Computed values

| Crystal | Symmetry | System | Theory | Lowest direct E_g^QP (G0W0 from r2SCAN) [eV] | E_g,dir − E_g (G0W0 on r2SCAN) [eV] |
|---|---|---|---|---|---|
| alpha-NbO2 | I41/a | start: r²SCAN | G0W0 from r2SCAN | 1.39 | 0.14 |
| Al2O6Se | Pnnm, No. 58 | start: r²SCAN | G0W0 from r2SCAN | 5.95 | 0.00 |
| CdCrO4 | I41/a | start: r²SCAN | G0W0 from r2SCAN | 3.17 | 0.23 |
| S3Sb8Se9 | P-1, No. 2 | start: r²SCAN | G0W0 from r2SCAN | 1.62 | 0.07 |
| ZnInAsTe | Pmn21 | start: r²SCAN | G0W0 from r2SCAN | 1.32 | 0.00 |
| alpha-O5TiY2 | - | start: r²SCAN | G0W0 from r2SCAN | 5.96 | 0.18 |
| BaO6PtTe | P312, No. 149 | start: r²SCAN | G0W0 from r2SCAN | 4.46 | 0.01 |
| NOF | P212121 | start: r²SCAN | G0W0 from r2SCAN | 7.73 | 0.24 |